DFT results

Calculations on the gas-phase dissociative ionization e⁻ + SiF2I2 → SiFI2 + F⁺ + 2 e⁻ with PBE0-D3(BJ)//ωB97X-D3(BJ) (remark: not checked against measurements) yield an E<sub>th</sub> (thermochemical, 0 K) of 23.60 eV.
Calculations on the gas-phase dissociative electron attachment e⁻ + SiF(NMe2)3 → Si(NMe2)3⁻ + F with r2SCAN-D4//ωB97X-D3(BJ) (remark: not checked against measurements) yield an E<sub>th</sub> (thermochemical, 0 K) of 5.95 eV.